* a-In–Ga–Zn–O with cation ratio In:Ga:Zn = 1:3:6, O atom (bonded to 4 Zn; 3.04 Å from the defect) at interstitial H (charge +1; as a hydroxyl; nearest metals Zn at 2.5 Å, In at 2.5 Å, Zn at 2.8 Å, In at 2.8 Å and Zn at 2.8 Å): r²SCAN (remark: not checked against measurements; a learned potential made the glass; without the cell's charged background, about 0.2 eV higher per unit of positive charge; with the core hole its sign may differ) initial-state contribution to the O 1s binding energy shift from the average over O atoms in the defect-free film 0.33 eV, initial-state chemical shift of the O 1s XPS binding energy from the same atom's defect-free value 0.31 eV
* bare Si(100), with buckled dimers (p(2×2)), etch step SF6(g) → 3 F (each on 1 Si) + SF3 (on 1 Si) (SF6 breaking its S-F bond), 1.18 nm² cell: rev-vdW-DF2//r2SCAN+rVV10 (remark: not checked against measurements) activation energy from the adsorbed state 0.22 eV, ETS − E_separated reactants 0.00 eV, reverse activation barrier, Ea,rev 8.40 eV, overall barrier height, max(Ej − Ei) for state j after state i 0.22 eV
* dried non-crystalline SiO2 featuring exposed, strained Si sites and free OH groups at an areal density of 1.4 nm⁻², Ge2H6 adsorbed, in-plane cell area 1.45 nm²: transition-state theory on HSE06-D3(BJ)//r2SCAN+rVV10 (remark: not checked against measurements; one patch of a glass that a learned potential made; the slab has a lower form) Ea(molecular desorption, 250 °C) in the Arrhenius rate law 0.57 eV, log10 of the rate constant for non-dissociative desorption in s⁻¹ at 150 °C 9.1, log10 of the rate constant for non-dissociative desorption in s⁻¹ at 250 °C 10.4, log10 of the rate constant for non-dissociative desorption in s⁻¹ at 350 °C 11.3, log10 of the rate constant for non-dissociative desorption in s⁻¹ at 450 °C 11.9
* interstitial O in the stack Ru(0001)/amorphous SiO2/Ru(0001), with 1.1 additional O/nm², interface #1, 1.2 Å from the electrode's outermost atomic layer, 10.5×10¹³/cm²: LAK (remark: one site in one model; only metastable here; only its sign was checked against measurements) electron injection barrier shift (positive = EWF increase) 0.04 eV